Calculated properties

copper selenophosphate (Cu3PSe4) (I-42m, #121) / DFT (PBEsol) / E_form -0.14 eV per atom